Calculations on the band of the bend of SiH bonded to Ge and two Si (mixed with the bend of SiH bonded to three Si; 2 modes per cell) at the reacting site after the step SiHCl3(g) → SiHCl2* + Cl* (at two bonded surface atoms (bare Ge and bare Ge)) on otherwise hydrogen-covered silicon (110) face (1.3 nm² cell) with PBEsol (remark: the product may have lower forms) yield a mean harmonic wavenumber weighted by IR intensity of 591 cm-1.